With r2SCAN with spin-orbit coupling, by independent particles and with the shift to HSE06's gap, at long wavelengths, we obtain for Sr₄SnTe₅ (Imm2) (gap: HSE06, wavelength: 589, thickness: 500) a static refractive index (independent-particle approximation with spin-orbit coupling) of 2.80 and a static birefringence Δn (IPA, with SOC) of 0.310.

Calculations on Sr₂AgPI₂ (P6₃/mmc) (gap: HSE06, wavelength: 589, thickness: 500) with r2SCAN with spin-orbit coupling, by independent particles and with the shift to HSE06's gap, at long wavelengths yield a static refractive index (independent-particle approximation with spin-orbit coupling) of 2.41 and a static birefringence Δn (IPA, with SOC) of 0.267.

With r2SCAN with spin-orbit coupling, by independent particles and with the shift to G0W0's gap, at long wavelengths, we obtain for guanajuatite (dibismuth triselenide) (gap: G0W0, wavelength: 589, thickness: 500) a static refractive index (independent-particle approximation with spin-orbit coupling) of 4.17 and a static birefringence Δn (IPA, with SOC) of 0.613.